DFT results

compound  system  functional  remark  ionization energy [eV]
GaCl<sub>3</sub>  two-dimensional (2D) nanosheet  WC  -  7.9
Sn2SSe  sheet  LDA  -  4.6
GeSb<sub>2</sub>Te<sub>4</sub>  two-dimensional (2D) nanosheet, -0.5% uniaxial strain in its plane, at right angles to a shortest lattice vector  rSCAN  doubtful  4.7
WSeTe  two-dimensional (2D) nanosheet, +0.75% uniaxial strain along a shortest lattice vector  PBEsol  doubtful  5.3
Bi<sub>3</sub>SbTe<sub>6</sub>  two-dimensional (2D) nanosheet  PBEsol  -  5.3
Mg2PbBr6  sheet  HSE06@PBE  -  7.3
HfS<sub>2</sub>  two-dimensional (2D) nanosheet, on the lattice of PtS2  HSE06@PBE  -  6.8
Ga<sub>4</sub>Se<sub>3</sub>Te<sub>3</sub>  two-dimensional (2D) nanosheet, on the lattice of Sb4Se3Te3  revTPSS  doubtful: a control may not isolate what it is meant to, or may not be quite as described  5.3
MoWS<sub>4</sub>  two-dimensional (2D) nanosheet, +3% uniaxial strain in its plane, at right angles to a shortest lattice vector, other dimensions held  PBE  -  5.8
InS  two-dimensional (2D) nanosheet, -1.2% uniaxial strain along a shortest lattice vector  PBEsol  -  6.4
BiSbSe<sub>2</sub>Te  two-dimensional (2D) nanosheet, +3% biaxial strain in its plane  PBE  -  5.8
Sb<sub>3</sub>InSe<sub>2</sub>Te<sub>4</sub>  two-dimensional (2D) nanosheet  HSE06@PBE  doubtful  5.2
Sn<sub>3</sub>SSe<sub>5</sub>  two-dimensional (2D) nanosheet  PBE  doubtful  6.1
GaS  two-dimensional (2D) nanosheet  HSE06@PBE  -  6.8
TiHf<sub>3</sub>Se<sub>8</sub>  two-dimensional (2D) nanosheet, +1% uniaxial strain in its plane, at right angles to a shortest lattice vector  PBE  -  5.5
AgP2BiTe6  sheet  PBE  doubtful  5.2
GeSb<sub>2</sub>S<sub>4</sub>  two-dimensional (2D) nanosheet  MS2  doubtful  6.1
Sn<sub>2</sub>S<sub>3</sub>Se  two-dimensional (2D) nanosheet, +1% biaxial strain in its plane  rSCAN  doubtful  6.7
InSbSe<sub>3</sub>  two-dimensional (2D) nanosheet  RPBE  doubtful  5.4
WRe2S3Se3  sheet, +2% biaxial strain in its plane  PBEsol  doubtful  4.6
AlBSb<sub>2</sub>  two-dimensional (2D) nanosheet  PBE  -  4.8
ZnHgBr<sub>4</sub>  two-dimensional (2D) nanosheet, on the lattice of HgZnCl4  PBE+D3(BJ)  -  6.7
WTe<sub>2</sub>  two-dimensional (2D) nanosheet  PBEsol  -  4.8
SnTiF<sub>8</sub>  two-dimensional (2D) nanosheet, -1% biaxial strain in its plane  optB86b-vdW  -  10.9
Ti<sub>3</sub>HfSe<sub>6</sub>S<sub>2</sub>  two-dimensional (2D) nanosheet, on the lattice of HfSn3Se6S2  r2SCAN  -  6.1
InScS3  sheet, on the lattice of BiScS3  LDA  -  6.9
GeBiInSe4  sheet  HSE06@PBE  -  5.9
SnMgO2  sheet, -1.5% uniaxial strain along a shortest lattice vector  r2SCAN  doubtful  3.6
PtZrS<sub>2</sub>Se<sub>2</sub>  two-dimensional (2D) nanosheet, +4.5% uniaxial strain along a shortest lattice vector, other dimensions held  r2SCAN  doubtful  6.2
Bi<sub>2</sub>Se<sub>2</sub>Te  two-dimensional (2D) nanosheet, -1.6% biaxial strain in its plane  LDA  -  6.0
Zr<sub>2</sub>TeS<sub>2</sub>Se  two-dimensional (2D) nanosheet, on the lattice of Sn2TeS2Se  MS2  -  5.2
Re<sub>3</sub>Te<sub>2</sub>Se<sub>2</sub>Br  two-dimensional (2D) nanosheet  PBE  -  5.9